Computed values

Task: estimate the DFT-r2SCAN result for GdY2Pd3In3 (space group No. 38).
Answer: site moments (Gd) 7.13 μB

Task: estimate the DFT-r2SCAN result for WCrIr6 (space group No. 123).
Answer: site moments (W) 0.18 μB and site moments (Cr) 2.63 μB

Task: estimate the DFT-r2SCAN result for TiCrAs (space group P-62m).
Answer: site moments (Ti) -0.55 μB and site moments (Cr) 2.55 μB

Task: estimate the DFT-r2SCAN result for Zr2RuZn3 (space group No. 166).
Answer: site moments (Zr) 0.43 μB and site moments (Ru) -0.23 μB

Task: estimate the DFT-r2SCAN result for Li3CrU2S6 (space group No. 2).
Answer: site moments (Cr) 3.45 μB and site moments (U) 2.26 μB

Q: What does DFT-r2SCAN give for La2Zn2In (space group No. 65)?
A: The site moments (La) is 0.11 μB.

Q: What does DFT-r2SCAN give for Fr2TlYbF6 (space group No. 225)?
A: The site moments (Yb) is 0.96 μB.

Q: What does DFT-r2SCAN give for Fe5ZnGa2 (space group No. 139)?
A: The site moments (Zn) is -0.06 μB and the site moments (Ga) is -0.14 μB.

Task: estimate the DFT-r2SCAN result for ZrFe4Ag (space group No. 216).
Answer: site moments (Zr) -0.66 μB and site moments (Fe) 2.65 μB

Q: What does DFT-r2SCAN give for Li2CdIrF8 (space group Cmmm)?
A: The site moments (Ir) is 0.50 μB.

Task: estimate the DFT-r2SCAN result for Ni5Ir2GaSi2 (space group No. 127).
Answer: site moments (Ir) 0.08 μB

Task: estimate the DFT-r2SCAN result for K4Sc3US8 (space group No. 166).
Answer: site moments (Sc) 0.07 μB and site moments (U) 2.35 μB

Q: What does DFT-r2SCAN give for Fe3Zn (space group No. 221)?
A: The site moments (Fe) is 2.74 μB and the site moments (Zn) is -0.10 μB.

Q: What does r2SCAN+rVV10 give for Ba2Ag2NpS5 (space group No. 12)?
A: The site moments (Np) is 2.98 μB.

Q: What does r2SCAN+rVV10 give for K2YNpSe4 (space group No. 10)?
A: The site moments (Np) is 3.73 μB.

Task: estimate the DFT-r2SCAN result for CeMn4S8 (space group No. 166).
Answer: site moments (Ce) 0.58 μB